Simulation summary

Formula	System	Method	Remark	Potential energy of interaction with the atoms 1.8 Å apart [eV]	Potential energy of interaction with the atoms 2 Å apart [eV]	Potential energy of interaction with the atoms 2.2 Å apart [eV]	Potential energy of interaction with the atoms 2.4 Å apart [eV]	Potential energy of interaction with the atoms 2.6 Å apart [eV]
an isolated pair of neutral Mo and Tl atoms	lowest electronic state found, relative to the separate atoms	scalar-relativistic LDA	not checked against measurements; lacks spin-orbit coupling, which matters here	9.076	3.058	0.137	-1.014	-1.604